Calculated properties

- MgTiFe4 [F-43m], uniaxial strain ε = +0.5% along [111]: PBEsol+DMFT maximum long-time d-shell magnetic moment in the paramagnetic phase 0.905 μB, max. d-shell μ_inst 1.962 μB, quasiparticle mass enhancement 2.242
- FeMnPt3Ni [P4mm], at a pressure of 2 GPa: PBEsol+DMFT (remark: not the ground state) maximum long-time d-shell magnetic moment in the paramagnetic phase 3.665 μB, max. d-shell μ_inst 3.815 μB